Simulation summary

At the LDA level, HfZrAg (space group I4mm) shows a DOS within ~0.2 eV of E_F of 0.535 states/eV per atom and an average band velocity magnitude at E_F of 4.473 10⁵ m/s. At the LDA level, CaMnAsH (space group P4/nmm) (at 10 GPa) shows a DOS within ~0.2 eV of E_F of 0.357 states/eV per atom, a spin polarization around the Fermi energy of -17.46 %, a maximum site-projected spin moment of 1.540 μ_B, an E_MCA (positive: easy axis, negative: easy plane) of 0.072 meV per atom, a uniaxial magnetocrystalline anisotropy constant K_u (positive for easy axis) of 0.884 MJ/m³ and an atomic orbital magnetic moment (most magnetic element) of 0.041 μ_B. According to rVV10, CrPt6Sn (space group P4/mmm) (on the lattice of CrRh6Sn) has a DOS within ~0.2 eV of E_F of 0.993 states/eV per atom, a spin polarization around the Fermi energy of 54.72 % and a maximum site-projected spin moment of 2.650 μ_B. At the HISS+SOC level, Ca2Pt2GaSn3 (space group Cm) (at 0.5 GPa) shows a DOS within ~0.2 eV of E_F of 0.250 states/eV per atom. At the vdW-DF-cx level, NiGe2 (space group I4/mmm) shows a DOS within ~0.2 eV of E_F of 0.611 states/eV per atom and an average band velocity magnitude at E_F of 5.236 10⁵ m/s. According to r²SCAN, TiNbSb (space group I4mm) has a DOS within ~0.2 eV of E_F of 0.557 states/eV per atom, an average band velocity magnitude at E_F of 3.912 10⁵ m/s, a Hill shear modulus of 82.30 GPa, a Young's modulus E in the Hill approximation of 207.8 GPa, an elastic stiffness coefficient c11 of 226.1 GPa and an elastic stiffness coefficient c12 of 102.7 GPa. According to optB86b-vdW, FeSnSi2 (space group Cmcm) has a DOS within ~0.2 eV of E_F of 0.443 states/eV per atom. At the WC level, Au2CuIn4 (space group R-3m) (on the lattice of Au2CuSn4) shows a DOS within ~0.2 eV of E_F of 0.394 states/eV per atom. According to optB88-vdW, RhCu5 (space group R32) has a DOS within ~0.2 eV of E_F of 0.443 states/eV per atom. At the HSE level, TiRh4Al5 (space group P4/mmm) (-2.25% biaxial strain in the (001) plane) shows a DOS within ~0.2 eV of E_F of 0.187 states/eV per atom. At the HSE level, Lu3PdNi2 (space group P4/mmm) (-2% biaxial strain in the (100) plane) shows a DOS within ~0.2 eV of E_F of 0.459 states/eV per atom, a ΔE vs. the undeformed cell of 9.248 meV per atom and a mean in-plane stress σ_∥ (positive = tensile) of -4.258 GPa. According to r²SCAN, CoAu5In2Bi2 (space group P3m1) (at 2 GPa) (remark: doubtful) has a DOS within ~0.2 eV of E_F of 0.419 states/eV per atom.